Simulation summary

When PbZnO2 [No. 152] is calculated with PBE, the density is 7.826 g/cm³, the mean distance to the nearest neighbour is 2.085 Å, the lattice constant a is 5.812 Å, the lattice constant c is 6.628 Å and the mean distance from Pb to its 4 nearest neighbours is 2.503 Å.
Experimentally, bulk Lu2O3 (cubic, Ia-3) has a band gap of 5.8 eV. We ran PBE on a (10-11)-oriented surface of hexagonal lutetium oxide (10.9 Å thin film) (remark: doubtful: the gap is so narrow that the bands may be crossed or inverted) and found that its calculated band gap is 0.03 eV.
When P substituting for Te in cinnabar CdTe [P3121] (1 in 12) is calculated with PBE+D3(BJ) (remark: doubtful), the substitution energy is 1.38 eV.
When Pt2In3Al [No. 65] is calculated with PBEsol, the lowest optical phonon at the zone centre (negative if imaginary) is 47.78 cm⁻¹.
When a neutral Nb vacancy (next to 6 Se) in NbSSe [P-6m2] (24-atom cell, from the pure elements) is calculated with MS2 (remark: doubtful: it includes the strain energy of another functional's geometry), the defect formation energy is 4.33 eV.
We ran AM05 on the (110) surface of W2CoNi [Pmmm] (6.4 Å film) and found that its work function is 4.76 eV.
When CsReN2F2 [No. 15] is calculated with PBEsol (remark: doubtful), the mean electronic relative permittivity is 5.878.
We ran LDA on PdPtGe [Cm] and found that its density of states within about 0.4 eV of the Fermi level is 0.212 states/eV per atom.
When B3AlP2As2 [No. 8] is calculated with PET-MAD-S 1.6 (machine-learned potential), the volume is 14.6 Å³/atom.
When a (100)-oriented surface of YRu2Si2 [No. 139] (4.1 Å thin film) is calculated with WC (remark: doubtful: it includes the strain energy of another functional's geometry), the surface energy is 2.38 J/m2.
When a sheet of AlCl3 [C2/m] (3 layers) is calculated with PBE0@PBE, the calculated band gap is 7.55 eV.
When As incorporated on the Te sublattice (next to 3 Nb) in NbWTe4 [No. 187] (substitution level 1/16) is calculated with rev-vdW-DF2 (remark: doubtful: the average over energy may be far from the value at the Fermi level itself, and can even change the other way), the density of states within about 0.4 eV of the Fermi level is 0.486 states/eV per atom.